Calculated properties

| formula | system | method | remark | activation energy relative to the separately adsorbed reactants [eV] |
|---|---|---|---|---|
| the reaction Ir(MeCp)(cod)* + O* → Ir(cyclo[CH2CH2CHCHCH2CHCHCH])(MeCp)* + OH* on Ir(100) | cod: 1,5-cyclooctadiene | optB88-vdW//rev-vdW-DF2 | the same calculation in rev-vdW-DF2 missed its lab check | 1.06 |
| elementary step MoCl4* + Al* ⟶ MoCl3* + AlCl* on Al-precovered Mo(321) at 5.4 Al per nm² | 1.11 nm² cell | RPBE//rev-vdW-DF2 | it may split as it lands; only an estimate, as no saddle converged | 0.59 |